Calculated properties

Formula & Space group & System & Method & Remark & Base-10 logarithm of the number of vacancies per host atom needed to bind half of the hydrogen atoms at 100 °C & Base-10 logarithm of the number of vacancies per host atom needed to bind half of the hydrogen atoms at 400 °C & Base-10 logarithm of the number of vacancies per host atom needed to bind half of the hydrogen atoms at 800 °C \\
\hline
IrSi & Pnma & H trapped at a vacancy of Ir & r2SCAN+rVV10 on rescaled r2SCAN geometries & not checked against measurements & -8.9 & -4.9 & -2.9 \\
TiAlN2 & I41/amd & H trapped at a vacancy of Al & RPBE on rescaled r2SCAN geometries & not checked against measurements; the lone vacancy reconstructs, with one Ti atom moved from its own site to a site of Al & -27.6 & -15.3 & -9.6 \\
cubic RuAl & Pm$\bar{3}$m & bound H–vacancy pair, with the vacancy on the Al site, & r2SCAN meta-GGA & not checked against measurements; the lone vacancy reconstructs, with one Ru atom moved from its own site to a site of Al & -8.2 & -4.6 & -2.9 \\
orthorhombic ZrSi$_2$ & Cmcm & bound H–vacancy pair, with the vacancy on the Si site,, the lowest of the inequivalent Si sites & r2SCAN+rVV10 on rescaled r2SCAN geometries & not checked against measurements & -14.2 & -8.0 & -5.2 \\
tetragonal RuO$_2$ & P4$_2$/mnm & bound H–vacancy pair, with the vacancy on the O site, & r2SCAN meta-GGA & not checked against measurements; run without spin, though r2SCAN would give the crystal moments & -16.8 & -9.3 & -5.9 \\
Mo3Si & Pm-3n & H trapped at a vacancy of Si & RPBE on rescaled r2SCAN geometries & not checked against measurements & -19.6 & -11.2 & -7.3 \\
cubic RuSi & Pm$\bar{3}$m & bound H–vacancy pair, with the vacancy on the Si site, & RPBE on rescaled r2SCAN geometries & not checked against measurements & -16.2 & -9.2 & -6.0 \\
MoP & P-6m2 & H trapped at a vacancy of P & PBEsol on rescaled r2SCAN geometries & not checked against measurements & -13.3 & -7.8 & -5.3 \\
hexagonal Ti & P6$_3$/mmc & H–vacancy complex & RPBE on rescaled r2SCAN geometries & not checked against measurements & -3.9 & -2.4 & -1.7 \\